DFT results

germanium–molybdenum neutral-atom pair in isolation, lowest state found, φ defined by V(r) = (Z_1Z_2e²/4πε_0r)φ(r) by scalar-relativistic r2SCAN (remark: not checked against measurements) → screening function (1.3 Å apart) 0.00274, screening function (1.4 Å apart) 0.00184, screening function (1.5 Å apart) 0.00120, screening function (1.6 Å apart) 0.000736, screening function (1.8 Å apart) 0.000176, screening function (2 Å apart) -8.85e-05
an isolated pair of neutral Kr and Ta atoms, lowest electronic state found, the interaction energy over the bare nuclei's repulsion by scalar-relativistic r2SCAN (remark: not checked against measurements; lacks spin-orbit coupling, which matters here) → screening function (1.8 Å apart) 0.000435, screening function (2 Å apart) 0.000216, screening function (2.2 Å apart) 0.000104, screening function (2.4 Å apart) 5.05e-05, screening function (2.6 Å apart) 2.73e-05, screening function (2.8 Å apart) 1.51e-05
strontium–bismuth neutral-atom pair in isolation, lowest state found, φ defined by V(r) = (Z_1Z_2e²/4πε_0r)φ(r) by scalar-relativistic r2SCAN (remark: not checked against measurements; lacks spin-orbit coupling, which matters here) → screening function (1.8 Å apart) 0.000604, screening function (2 Å apart) 0.000312, screening function (2.2 Å apart) 0.000139, screening function (2.4 Å apart) 4.24e-05, screening function (2.6 Å apart) -1.82e-05, screening function (2.8 Å apart) -5.69e-05
isolated neutral Mn–Mn diatomic system, lowest state found, φ defined by V(r) = (Z_1Z_2e²/4πε_0r)φ(r) by scalar-relativistic r2SCAN (remark: not checked against measurements) → screening function (1.8 Å apart) 0.000316, screening function (2 Å apart) 0.000172, screening function (2.2 Å apart) 4.12e-07, screening function (2.4 Å apart) -0.000126
an isolated pair of neutral Ga and Pt atoms, lowest electronic state found, the interaction energy over the bare nuclei's repulsion by scalar-relativistic r2SCAN (remark: not checked against measurements) → screening function (0.35 Å apart) 0.0841, screening function (0.4 Å apart) 0.0656, screening function (0.45 Å apart) 0.0520, screening function (0.5 Å apart) 0.0415, screening function (0.6 Å apart) 0.0261, screening function (0.7 Å apart) 0.0167
carbon–platinum neutral-atom pair in isolation, lowest state found, φ defined by V(r) = (Z_1Z_2e²/4πε_0r)φ(r) by scalar-relativistic r2SCAN (remark: not checked against measurements) → screening function (0.5 Å apart) 0.0536, screening function (0.6 Å apart) 0.0359, screening function (0.7 Å apart) 0.0235
rhodium–xenon neutral-atom pair in isolation, lowest state found, φ defined by V(r) = (Z_1Z_2e²/4πε_0r)φ(r) by scalar-relativistic r2SCAN (remark: not checked against measurements) → screening function (0.35 Å apart) 0.0905, screening function (0.4 Å apart) 0.0716, screening function (0.45 Å apart) 0.0583, screening function (0.5 Å apart) 0.0482, screening function (0.6 Å apart) 0.0329, screening function (0.7 Å apart) 0.0222
an isolated pair of neutral Mn and Zr atoms, lowest electronic state found, the interaction energy over the bare nuclei's repulsion by scalar-relativistic r2SCAN (remark: not checked against measurements; r2SCAN's free Zr atom has a configuration that isn't the lowest in CCSD(T)) → screening function (0.9 Å apart) 0.0104, screening function (1 Å apart) 0.00669, screening function (1.1 Å apart) 0.00427, screening function (1.2 Å apart) 0.00264, screening function (1.3 Å apart) 0.00153, screening function (1.4 Å apart) 0.000808